First-principles data

We ran r2SCAN+rVV10 on the reaction H2 → H* + H* (dissociative adsorption) on bare InP(110) (1.47 nm² cell) and found that its difference in zero-point energy between the transition state and the adsorbed state is -0.04 eV, its zero-point vibrational contribution to the energy of the activated complex, relative to the separated reactants is 0.02 eV, its change in the pre-reaction adsorption energy on including ZPE is 0.06 eV and its ΔE_ZPE of the product state, referenced to the separated reactants is 0.11 eV.